The etch step (*O)3Si(OH) + HF(g) + H2O(g) → (*O)2SiF(OH) + *OH + H2O(g) (HF breaking the Si-O back bond, with H2O as the proton's relay) on (10$\bar{1}$0) face of α-quartz SiO$_2$ carrying 7.6 vicinal silanol groups per nm² (periodic slab with a lateral area of 1.31 nm²) was studied in r2SCAN+rVV10 (remark: so low a frequency is only rough), where its lower bound on the transition state's imaginary frequency equals 135 cm-1.